Computed values

When Ca3Ge3Lu2O12 in Ia-3d is calculated with DFT (r2SCAN), the shear modulus is 60 GPa and the Young's modulus is 154 GPa. We ran r2SCAN+rVV10 on K3Cu(CN)4 in R3c and found that its shear modulus is 8 GPa and its Young's modulus is 21 GPa.